trigonal SnGe5Se5Te (#156) was studied in BEEF-vdW, where its average volume per atom equals 26.9 Å³/atom.